Compound & Case & Method & Highest occupied orbital energy E_HOMO of the unreacted slab (vacuum level at zero) [eV] & Energy of the slab's lowest unoccupied state relative to the vacuum level before reaction [eV] & Δμz per cell at the TS relative to the surface before reaction (z along the outward normal) [e Å] \\
\hline
SiO₂(101) (α-cristobalite, 4.9 single silanols/nm²) & reaction O-H* + O-AlMe2* → (O)2AlMe* + CH4 (later ligand exchange; following O-H* + AlMe3 → O-AlMe2* + CH4; the grafted Al is bonded to one O and one OH of the surface), 1.63 nm² cell & r2SCAN+rVV10 & -6.67 & -1.56 & 0.23 \\